HSE06 predicts that CuZnAs in P63mc (-1.5% biaxial strain in the (11-20) plane) (remark: doubtful) has a computed band gap of 0.31 eV.
HSE06 predicts that Al1 Ge1 Mn6 in P6̄m2 (remark: not the ground state) has a computed band gap of 0.00 eV.
r2SCAN-L gives As2 Mg2 O7 in P1̄ a computed band gap of 3.40 eV.
HSE06 predicts that Ce2 Cl5 N2 in Cmmm (pressurized to 3 GPa) has a computed band gap of 0.00 eV.
LDA gives Ag1 Se1 in I4/m (-1.2% [001] uniaxial strain) a computed band gap of 0.00 eV.
HSE06+D3 gives CH₄N₂Se in Pnma (using the CH₄N₂S cell parameters) a computed band gap of 4.05 eV.
PBEsol+DMFT gives Fe3 Ga4 Mn1 in P4/mmm (using the MnFe₃Al₄ cell parameters) a computed band gap of 0.00 eV.
PBEsol gives Mg1 Mn7 S4 Se4 in P3m1 (remark: not the ground state) a computed band gap of 0.00 eV.
r2SCANh gives ordered Ba₀.₅Sr₀.₅Cl₂ in P4/mmm a computed band gap of 6.41 eV.
HSE06 gives Zn2Hg3SSe4 in R3m a computed band gap of 0.48 eV.
r2SCAN predicts that Sr2TiSnO6 in Fm-3m has a computed band gap of 3.57 eV.
rev-vdW-DF2 predicts that ordered In₀.₇₅Ga₀.₂₅Se in P3m1 (-1.6% [112̄0] uniaxial strain) has a computed band gap of 0.23 eV.